First-principles data

amorphous gallium-zinc oxide (2:1 Ga:Zn), Zn atom (bonded to 4 O; 3.87 Å from the defect) at an O vacancy (charge 0; the missing O was bonded to 2 Ga and 1 Zn; nearest metals Ga at 1.2 Å, Ga at 1.5 Å, Zn at 2.7 Å, Ga at 3.5 Å and Zn at 3.6 Å) / LAK on r²SCAN geometries (remark: such values missed their lab check; a learned potential made the glass; includes a lasting rearrangement of the glass) / ⁶⁷Zn quadrupolar coupling constant C_Q: 27.8 MHz
amorphous Ga-Zn oxide (Ga:Zn = 1:5), Zn atom (bonded to 4 O; 3.61 Å from the defect) (the higher in coupling of 2 such) at an O vacancy holding one H (charge -1; as H on metal; the missing O was bonded to 4 Zn; nearest metals Zn at 1.9 Å, Zn at 2.0 Å, Zn at 2.1 Å, Zn at 2.2 Å and Zn at 3.4 Å) / r²SCAN (remark: such values missed their lab check; a learned potential made the glass; it may ionize in a larger cell; metals trap two of the electrons, and in HSE06 such forms are almost never as stable as charge +1) / ⁶⁷Zn quadrupolar coupling constant C_Q: 25.7 MHz / quadrupolar asymmetry: 0.85
amorphous In-Ga-Zn oxide (In:Ga:Zn = 2:1:3), Zn atom (bonded to 4 O; 2.67 Å from the defect) at an O vacancy holding two H (charge 0; as two H on metals; the missing O was bonded to 3 In and 1 Zn; nearest metals In at 2.0 Å, Zn at 2.3 Å, In at 2.5 Å, In at 2.5 Å and Zn at 2.6 Å) / r²SCAN (remark: such values missed their lab check; a learned potential made the glass; the sign means little, as η is near 1) / ⁶⁷Zn quadrupolar coupling constant C_Q: 26.3 MHz / quadrupolar asymmetry: 0.90
amorphous gallium-zinc oxide (1:1 Ga:Zn), Zn atom (bonded to 4 O; 3.10 Å from the defect) at interstitial H (charge +1; as a hydroxyl; nearest metals Ga at 2.4 Å, Zn at 2.5 Å, Ga at 2.6 Å, Zn at 3.1 Å and Zn at 3.1 Å) / r²SCAN (remark: such values missed their lab check; a learned potential made the glass; includes a lasting rearrangement of the glass) / ⁶⁷Zn quadrupolar coupling constant C_Q: 30.5 MHz / quadrupolar asymmetry: 0.40
amorphous gallium-zinc oxide (1:2 Ga:Zn), Zn atom (bonded to 3 O and 1 H; to 4 O without the defect; 1.68 Å from the defect) at interstitial H (charge -1; as H on metal; nearest metals Zn at 1.6 Å, Zn at 1.7 Å, Ga at 2.5 Å, Zn at 2.9 Å and Zn at 2.9 Å) / LAK on r²SCAN geometries (remark: such values missed their lab check; a learned potential made the glass; usually not the lowest form at this charge; includes a lasting rearrangement of the glass) / ⁶⁷Zn quadrupolar coupling constant C_Q: 19.6 MHz
amorphous In-Zn oxide (In:Zn = 1:5), Zn atom (bonded to 4 O; 2.64 Å from the defect) at interstitial H (charge +1; as a hydroxyl; nearest metals In at 2.5 Å, Zn at 2.5 Å, Zn at 2.6 Å, Zn at 2.8 Å and Zn at 2.8 Å) / r²SCAN (remark: such values missed their lab check; a learned potential made the glass; includes a lasting rearrangement of the glass) / ⁶⁷Zn quadrupolar coupling constant C_Q: 23.0 MHz / quadrupolar asymmetry: 0.73
amorphous In-Ga-Zn-O (In:Ga:Zn = 1:3:2), Zn atom (bonded to 4 O; 2.75 Å from the defect) at interstitial H (charge -1; as a hydroxyl; nearest metals Ga at 2.4 Å, Ga at 2.7 Å, Ga at 2.7 Å, Zn at 2.7 Å and Zn at 2.7 Å) / LAK on r²SCAN geometries (remark: such values missed their lab check; a learned potential made the glass; metals trap two of the electrons, and in HSE06 such forms are almost never as stable as charge +1; includes a lasting rearrangement of the glass) / ⁶⁷Zn quadrupolar coupling constant C_Q: 15.5 MHz
amorphous indium-zinc oxide (1:2 In:Zn), Zn atom (bonded to 5 O at 1.98 to 2.19 Å), non-defective cell, melt-quench realization 3 / r²SCAN with semicore states (remark: such values missed their lab check; a learned potential made the glass) / ⁶⁷Zn quadrupolar coupling constant C_Q: -6.8 MHz
amorphous indium-zinc oxide (1:3 In:Zn), Zn atom (neighbours O at 1.84, 1.86 and 1.95 Å; nearest metal Zn at 2.91 Å; 2.44 Å from the defect) at interstitial H (charge +1; as a hydroxyl; nearest metals Zn at 2.3 Å, Zn at 2.4 Å, In at 2.6 Å, In at 2.8 Å and In at 2.9 Å) / r²SCAN (remark: such values missed their lab check; a learned potential made the glass) / ⁶⁷Zn quadrupolar coupling constant C_Q: 56.5 MHz / quadrupolar asymmetry: 0.37
amorphous indium-zinc oxide (1:1 In:Zn), Zn atom (bonded to 4 O at 1.95 to 1.99 Å), non-defective cell, melt-quench realization 5 / r²SCAN with semicore states (remark: such values missed their lab check; a learned potential made the glass) / ⁶⁷Zn quadrupolar coupling constant C_Q: 13.3 MHz
amorphous In-Ga-Zn-O (In:Ga:Zn = 1:3:6), Zn atom (bonded to 4 O at 1.92 to 2.03 Å), non-defective cell, melt-quench realization 8 / r²SCAN with semicore states (remark: such values missed their lab check; a learned potential made the glass) / ⁶⁷Zn quadrupolar coupling constant C_Q: 15.8 MHz
amorphous In-Ga-Zn-O (In:Ga:Zn = 1:1:4), Zn atom (bonded to 4 O and 1 H; to 4 O without the defect; 1.71 Å from the defect) at an O vacancy with one H 3.0 Å away (charge -1; as H on metal; the missing O was bonded to 1 In and 2 Zn; the metals nearest to the vacant site are In at 1.5 Å, Zn at 1.7 Å, Zn at 2.6 Å, Ga at 3.1 Å and Zn at 3.1 Å) / HSE06 on r²SCAN geometries (remark: such values missed their lab check; a learned potential made the glass; metals trap two of the electrons, and in HSE06 such forms are almost never as stable as charge +1; the sign means little, as η is near 1) / ⁶⁷Zn quadrupolar coupling constant C_Q: -11.6 MHz
amorphous In-Ga-Zn oxide (In:Ga:Zn = 2:1:2), Zn atom (bonded to 4 O and 1 H; to 4 O without the defect; 1.97 Å from the defect) at an O vacancy with one H 2.2 Å away (charge -1; as H on metal; the missing O was bonded to 3 In and 1 Ga; the metals nearest to the vacant site are Ga at 1.6 Å, In at 2.2 Å, In at 2.5 Å, In at 2.5 Å and Ga at 3.4 Å) / r²SCAN (remark: such values missed their lab check; a learned potential made the glass; it may ionize in a larger cell; metals trap two of the electrons, and in HSE06 such forms are almost never as stable as charge +1) / ⁶⁷Zn quadrupolar coupling constant C_Q: 25.5 MHz / quadrupolar asymmetry: 0.46
amorphous In-Ga-Zn-O (In:Ga:Zn = 5:1:3), Zn atom (bonded to 5 O at 2.01 to 2.27 Å), non-defective cell, melt-quench realization 6 / LAK on r²SCAN geometries (remark: such values missed their lab check; a learned potential made the glass) / ⁶⁷Zn quadrupolar coupling constant C_Q: 11.4 MHz